DFT results

Q³ α-cristobalite SiO2(101) surface (4.9 SiOH nm⁻²), band of the O-H stretch of OH bonded to Ru and Si (one mode per cell) at the reacting site before the step O-Ru(EtCp)* + N2H4 → O-Ru(NHNH2)* + EtCpH (earlier: Ru(EtCp)(dmpd) binds at O-H and loses dmpd as Hdmpd; dmpd = 2,4-dimethylpentadienyl), cell area 1.6 nm² | PBEsol (remark: not checked against measurements; another conformer than in r2SCAN+rVV10; rough, from few k-points) | infrared intensity (per cell, summed over both in-plane directions): 500 km/mol